Q: What does HSE give for zinc blende cobalt(II) oxide?
A: The calculated minimum vertical gap between the valence and conduction bands is 2.49 eV.

Task: estimate the r²SCAN+U result for BaMn2Ti2O7 (barium manganese titanium oxide) (No. 44).
Answer: calculated minimum vertical gap between the valence and conduction bands 2.55 eV

Q: What does r²SCAN+U give for Cs2KWF6 (cesium potassium tungsten fluoride) (No. 166)?
A: The calculated minimum vertical gap between the valence and conduction bands is 3.02 eV and the calculated band gap with SOC is 2.94 eV.

Q: What does HSE give for Pb2Mg(BO3)2 (No. 12)?
A: The calculated minimum vertical gap between the valence and conduction bands is 4.13 eV, the calculated band gap with SOC is 3.38 eV and the calculated minimum direct band gap with spin-orbit coupling is 3.79 eV.

Task: estimate the r²SCAN+rVV10 result for C17H13BrO2Se (No. 2).
Answer: calculated minimum vertical gap between the valence and conduction bands 2.83 eV

Q: What does r²SCAN give for LiIrAg2H6 (P-3m1)?
A: The calculated minimum vertical gap between the valence and conduction bands is 2.85 eV and the calculated band gap with SOC is 1.71 eV.

Task: estimate the HSE result for Rb5AuSb2 (rubidium gold antimonide) (No. 166).
Answer: calculated minimum vertical gap between the valence and conduction bands 1.68 eV, calculated band gap with SOC 1.33 eV and calculated minimum direct band gap with spin-orbit coupling 1.51 eV

Q: What does HSE give for YNbRh2Bi2 intermetallic (No. 31)?
A: The calculated minimum vertical gap between the valence and conduction bands is 1.18 eV, the calculated band gap with SOC is 0.93 eV and the calculated minimum direct band gap with spin-orbit coupling is 1.14 eV.

Q: What does r²SCAN give for Ca2MgMnSe4 (calcium magnesium manganese selenide) (No. 10)?
A: The calculated minimum vertical gap between the valence and conduction bands is 2.11 eV.

Q: What does HSE give for Na2MgThTe4 (sodium magnesium thorium telluride) (No. 10)?
A: The calculated minimum vertical gap between the valence and conduction bands is 1.71 eV, the calculated band gap with SOC is 1.50 eV and the calculated minimum direct band gap with spin-orbit coupling is 1.50 eV.

Task: estimate the HSE result for C4H2N3S2 (No. 2).
Answer: calculated minimum vertical gap between the valence and conduction bands 0.99 eV and calculated band gap with SOC 0.92 eV

Q: What does HSE give for Rb2EuMgBi2 intermetallic (No. 115)?
A: The calculated minimum vertical gap between the valence and conduction bands is 1.10 eV.